Computed values

We ran MACE-MPA-0 (machine-learned potential) on GeTi₂C₂Sn (P3m1) and found that its E_f is 0.13 eV atom⁻¹.
When AlBaGeH (P3m1) is calculated with DFT (PBE), the E_f is -0.52 eV atom⁻¹.
We ran DFT (PBE) on PbZnSSe (P3m1) and found that its E_f is -0.51 eV atom⁻¹.
When LaLu₃B (Pm3̄m) is calculated with DFT-LDA, the E_f is 0.04 eV atom⁻¹.